{"formula": "substitutionally Ta-doped Σ5 (310)[001] symmetric tilt GB in fcc Cu", "case": "one Ta atom per 0.20 nm² of GB area, tension normal to the GB at 0 K, lateral lattice parameters fixed, 40-site bicrystal, minimum width 3.6 Å, GB spacing 12 Å", "xc": "r²SCAN", "remark": "not checked against measurements", "change in ideal tensile strength relative to the clean grain boundary [%]": 27.3}